Calculated properties

scandium gold germanide (ScAuGe) (P63mc, No. 186), -4.5% biaxial strain in (0001), no Poisson relaxation / r2SCAN meta-GGA / elastic strain energy: 86.34 meV per atom / mean in-plane stress σ_∥ (positive = tensile): -18.51 GPa
cubic GaP, ε_biax = +0.5% in the (001) plane / GFN1-xTB (tight binding) / elastic strain energy: 0.369 meV per atom / mean in-plane stress σ_∥ (positive = tensile): 0.526 GPa